{"formula": "TiCu2Al", "sg": "Fm-3m", "case": "Ni substituting for Al, 1 in 8", "xc": "HSE06", "DOS within ~0.4 eV of E_F [states/eV per atom]": 0.291}
{"formula": "Ti3CAs", "sg": "Cmcm", "xc": "mBEEF", "DOS within ~0.4 eV of E_F [states/eV per atom]": 0.479}
{"formula": "Pt2Cu2Al", "sg": "R-3m", "case": "neutral Cu on the Al site, supercell of 35 atoms", "xc": "MS-B86bl", "DOS within ~0.4 eV of E_F [states/eV per atom]": 0.551}
{"formula": "AlTe", "sg": "Fm-3m", "xc": "HSEsol", "DOS within ~0.4 eV of E_F [states/eV per atom]": 0.308}
{"formula": "Ag2CuAl", "sg": "P2/m", "case": "neutral C in an interstitial position, supercell of 32 atoms", "xc": "PBEsol", "DOS within ~0.4 eV of E_F [states/eV per atom]": 0.274}
{"formula": "Mg6PtGa2", "sg": "P-62m", "xc": "PBEsol", "DOS within ~0.4 eV of E_F [states/eV per atom]": 0.351}
{"formula": "ZrTi6Sn4", "sg": "R-3m", "case": "neutral Sn interstitial, supercell of 33 atoms", "xc": "SG4", "DOS within ~0.4 eV of E_F [states/eV per atom]": 0.954}
{"formula": "LaCu4Al8", "sg": "Immm", "case": "neutral La on the Al site (site 2 of 4), supercell of 26 atoms", "xc": "r2SCAN", "DOS within ~0.4 eV of E_F [states/eV per atom]": 0.339}
{"formula": "ScIBr", "sg": "P21/m", "case": "Se incorporated on the Br sublattice, 1-in-8 replacement", "xc": "HSE06+D3(BJ)", "remark": "doubtful: the cells may differ in a second way, such as a distortion that only some of them made, so their differences needn't come from the stated change", "DOS within ~0.4 eV of E_F [states/eV per atom]": 0.334}
{"formula": "SrZn11", "sg": "I41/amd", "case": "Ga incorporated on the Zn sublattice (site 3 of 3), 1-in-22 replacement", "xc": "r2SCAN", "DOS within ~0.4 eV of E_F [states/eV per atom]": 0.200}
{"formula": "La2Rh4Ge3Si", "sg": "P-4m2", "xc": "WC", "DOS within ~0.4 eV of E_F [states/eV per atom]": 0.623}
{"formula": "TaNbMoP3", "sg": "Amm2", "case": "Zr incorporated on the Nb sublattice, 1-in-5 replacement", "xc": "HSE12s", "DOS within ~0.4 eV of E_F [states/eV per atom]": 0.220}
{"formula": "PdAu5In2", "sg": "Pbam", "case": "neutral Pd vacancy, 32-atom cell", "xc": "HSE03", "DOS within ~0.4 eV of E_F [states/eV per atom]": 0.297}
{"formula": "Ru4Rh", "sg": "P-3m1", "case": "Pt incorporated on the Ru sublattice (site 1 of 4), with 12.5% platinum", "xc": "HSE06", "DOS within ~0.4 eV of E_F [states/eV per atom]": 0.786}
{"formula": "Ta4V5WC5", "sg": "P3m1", "case": "Zr incorporated on the Ta sublattice (site 2 of 4), with 8.33% zirconium", "xc": "SOGGA11", "DOS within ~0.4 eV of E_F [states/eV per atom]": 0.520}
{"formula": "PdCo7Si2Ge2", "sg": "Pm", "xc": "PBEsol", "DOS within ~0.4 eV of E_F [states/eV per atom]": 0.956, "spin polarization near E_F [%]": -16.61, "maximum local spin moment [μ_B]": 0.580}
{"formula": "La2Pd2PAsO2", "sg": "P4mm", "case": "neutral La vacancy (site 1 of 2), 32-atom cell", "xc": "v2-sregTM", "DOS within ~0.4 eV of E_F [states/eV per atom]": 0.336}
{"formula": "SrY3In4", "sg": "P4/mmm", "case": "neutral Y on the In site, supercell of 32 atoms", "xc": "HSE06", "DOS within ~0.4 eV of E_F [states/eV per atom]": 0.584}
{"formula": "LaPdCd", "sg": "P31m", "case": "Au incorporated on the Pd sublattice (next to 3 Cd and 6 La), 1-in-9 replacement", "xc": "PBEsol", "DOS within ~0.4 eV of E_F [states/eV per atom]": 0.705}
{"formula": "MgPd2Zn", "sg": "P4/mmm", "case": "neutral Pd on the Zn site, supercell of 32 atoms", "xc": "PBEsol", "DOS within ~0.4 eV of E_F [states/eV per atom]": 0.253}
{"formula": "Nb3Cu2", "sg": "I4/mmm", "xc": "AM05", "DOS within ~0.4 eV of E_F [states/eV per atom]": 0.629}
{"formula": "Hf5Te4", "sg": "I4/m", "case": "Y incorporated on the Hf sublattice (12-fold site), with 20% yttrium", "xc": "PBEsol", "DOS within ~0.4 eV of E_F [states/eV per atom]": 0.708}
{"formula": "Nb5Se4", "sg": "I4/m", "case": "Gd incorporated on the Nb sublattice (12-fold site), 1-in-15 replacement", "xc": "HSE06", "DOS within ~0.4 eV of E_F [states/eV per atom]": 0.426, "spin polarization near E_F [%]": 0.14, "total spin moment m_s of the cell [μ_B]": 7.236, "maximum local spin moment [μ_B]": 7.084}
{"formula": "Na5GaGe2", "sg": "P21/m", "xc": "LDA", "DOS within ~0.4 eV of E_F [states/eV per atom]": 0.184}
{"formula": "TiIrP", "sg": "Pnma", "case": "neutral Ti-on-Ir antisite, 24-atom cell", "xc": "BLYP", "DOS within ~0.4 eV of E_F [states/eV per atom]": 0.544}
{"formula": "FeCoGa", "sg": "I4mm", "case": "neutral Fe on the Co site, supercell of 27 atoms", "xc": "HSE12s", "DOS within ~0.4 eV of E_F [states/eV per atom]": 0.254, "spin polarization near E_F [%]": -24.06, "total spin moment m_s of the cell [μ_B]": 45.09, "maximum local spin moment [μ_B]": 3.392}
{"formula": "BaMgPt2Al", "sg": "I-4m2", "xc": "WC", "DOS within ~0.4 eV of E_F [states/eV per atom]": 0.439}
{"formula": "Ni", "case": "substitutional Be impurity, 1-in-27 replacement", "xc": "PBEsol", "DOS within ~0.4 eV of E_F [states/eV per atom]": 1.465, "spin polarization near E_F [%]": -58.08, "total spin moment m_s of the cell [μ_B]": 14.64, "maximum local spin moment [μ_B]": 0.633}
{"formula": "PtAg3", "sg": "Pm-3m", "case": "Mo incorporated on the Pt sublattice, with 11.1% molybdenum", "xc": "PBEsol", "DOS within ~0.4 eV of E_F [states/eV per atom]": 0.396, "spin polarization near E_F [%]": 0.50, "total spin moment m_s of the cell [μ_B]": 4.1, "maximum local spin moment [μ_B]": 2.671}
{"formula": "MgY2Sc", "sg": "P4mm", "case": "neutral Mg interstitial, supercell of 32 atoms", "xc": "HISS", "DOS within ~0.4 eV of E_F [states/eV per atom]": 0.915}
{"formula": "Ti3FePd12", "sg": "P-6m2", "case": "neutral Ti vacancy (site 1 of 2), supercell of 48 atoms", "xc": "r2SCAN", "DOS within ~0.4 eV of E_F [states/eV per atom]": 0.679, "spin polarization near E_F [%]": -1.51, "maximum local spin moment [μ_B]": 3.542}
{"formula": "Ag12CuIn3", "sg": "P4/mmm", "case": "neutral Ag vacancy (site 2 of 5), 32-atom cell", "xc": "HSE06", "DOS within ~0.4 eV of E_F [states/eV per atom]": 0.275}